DFT results

orthorhombic Ge1 Hf2 O8 Ti1 [C222], on the lattice of Hf2SnGeO8 by G0W0+BSE → EB of the lowest-lying direct exciton 0.899 eV, optical gap (lowest bright exciton) 4.272 eV, refractive index at 589 nm including excitonic effects 2.149
A15 V₃Ir [Pm-3n], +2.4% biaxial strain in the (111) plane by PET-OMAD-S (machine-learned potential) → strain energy 18.01 meV atom⁻¹, average in-plane normal stress (+ tensile, − compressive) 8.803 GPa
monoclinic ordered Zn₀.₇₅Cd₀.₂₅S₀.₂₅Te₀.₇₅ [Cm] by DFT (r2SCAN) → cell volume per atom 27.6 A^3/atom
tetragonal Al4 Fe5 Si1 [P4/mmm], +3% biaxial strain in the (110) plane by DFT (PBEsol) → strain perpendicular to the (110) plane -1.796 %